Computed values

HSE06 gives the N_O–Si_Hf complex in monoclinic HfO2 (P21/c) a binding energy (positive if they attract) (N_O(+2) + Si_Hf(0) → N_O–Si_Hf(+2)) of 1.88 eV and a binding energy (positive if they attract) (N_O(-1) + Si_Hf(0) → N_O–Si_Hf(-1)) of 0.52 eV.